Simulation summary

PBEsol on rescaled r²SCAN geometries run on Au (Fm-3m), free-standing 1.19 nm thick (111) film, 5 atomic layers, with 6.8 F atoms/nm² adsorbed in an ordered layer on the top face, 300 K, current along [10-1] (remark: not checked against measurements) finished: ballistic conductance per unit width = 9.61 G₀/nm, ballistic conductance per unit cross-sectional area = 0.632 ×10¹⁵ S/m², area-normalized ballistic conductance relative to bulk = 0.688, CRTA conductivity divided by the bulk value at identical τ = 0.530, ballistic conductance normalized to the clean-film value in the same crystallographic direction = 0.674
r2SCAN run on amorphous indium gallium zinc oxide with an atomic ratio of In:Ga:Zn = 3:1:1, O atom (bonded to 3 In; 3.78 Å from the defect) at an O vacancy (charge 0; the missing O was bonded to 2 In and 2 Zn; nearest metals Zn at 1.4 Å, Zn at 1.5 Å, In at 2.4 Å, In at 2.6 Å and Zn at 3.6 Å) (remark: such values missed their lab check; a learned potential made the glass) finished: ¹⁷O QCC (C_Q) = 6.19 MHz, electric-field-gradient (EFG) asymmetry η = 0.18